r²SCAN predicts that IrFr$_{5}$O$_{6}$ [C2/m] has a states at Fermi level with spin-orbit coupling of 0.32 per eV per atom.
r2SCAN+rVV10 predicts that ZnY$_{4}$PTe$_{2}$ [P2/m] has a states at Fermi level with spin-orbit coupling of 0.47 per eV per atom.
r²SCAN predicts that InRhFeHf [F$\bar{4}$3m] has a states at Fermi level with spin-orbit coupling of 0.37 per eV per atom.
r²SCAN gives Pb$_{2}$Ca$_{6}$N [Fm$\bar{3}$m] a states at Fermi level with spin-orbit coupling of 0.014 per eV per atom.
r2SCAN+rVV10 predicts that PbSnTe2 [R-3m] has a states at Fermi level with spin-orbit coupling of 0.002 per eV per atom.
r²SCAN gives SnCa$_{4}$As [P4/mmm] a states at Fermi level with spin-orbit coupling of 0.26 per eV per atom.
r2SCAN+rVV10 gives AgBa$_{4}$I$_{5}$ [Immm] a states at Fermi level with spin-orbit coupling of 0.19 per eV per atom.
r²SCAN gives Ir$_{3}$PaRb$_{2}$O$_{12}$ [R$\bar{3}$m] a states at Fermi level with spin-orbit coupling of 0.11 per eV per atom.